First-principles data

1. GaBAs2 [P-4m2], -1.2% biaxial strain in the (001) plane: GGA-PBEsol bulk modulus B 104 GPa
2. fcc copper, 3 GPa: GGA-PBEsol bulk resistivity at room temperature 1.6 micro-ohm cm; vs observed: Cu (Fm-3m) at ambient pressure: resistivity = 1.69 μΩ cm (293 K, pure)